First-principles data

## HfNb2Mo3N6 [P-6m2], P-6m2 order with 17% unlike pairs
PET-OMAD-S (machine-learned potential) results
bulk elastic modulus: 306 GPa

## spinel cadmium aluminum selenide
DFT-PBE results
Hill shear modulus: 25.92 GPa
E$_{VRH}$: 68.45 GPa
elastic constant C$_{11}$: 80.12 GPa
elastic constant C$_{12}$: 55.07 GPa
elastic constant C$_{44}$: 42.00 GPa

## HfNbO4 [Pmmn], +0.5% biaxial strain in the (001) plane
DFT-PBE results
lattice parameter along the a axis: 3.592 Å
unit-cell parameter b: 3.610 Å
length of lattice vector c: 10.36 Å
theoretical density: 8.292 g/cc
mean nearest-neighbor separation: 2.055 Å
shortest bond length from O to its first coordination sphere: 2.043 Å

## trigonal TiSiC$_{2}$ [P3m1], pressurized to 9 GPa
DFT-PBE results
remark: without LO-TO splitting
top zone-centre optical mode: 834 1/cm